We ran RPBE//r²SCAN+rVV10 on the reaction 1/2 S2(g) → S(surface) on initially bare Ge(100), with buckled dimers (p(2×2)), after adsorbing 0.8 S per nm² (1.28 nm² cell) (remark: r2SCAN+rVV10 missed its lab check on metals) and found that its mean reaction energy between zero coverage and this coverage is -1.09 eV.